formula, symmetry, case, theory, result
SrLa12Sn2TcO24, R3, -, r²SCAN, shear modulus 37 GPa; Young's modulus 100 GPa
Ca2YAgTe4, I4/mmm, -, HSE06, calculated band gap 1.13 eV
Ta5Nb3O20, C2/m, -, r²SCAN, volume 14.1 Å³/atom
CaMg2Mn2(CN2)5, P-1, (-211) surface plane, "band alignment (HSE06, as a correction to r2SCAN+rVV10)", limiting barrier from CdTe by HSE06 -0.58 eV; barrier for holes from CdTe by HSE06 at the most stable face -0.58 eV; barrier for electrons from CdTe by HSE06 at the most stable face 3.08 eV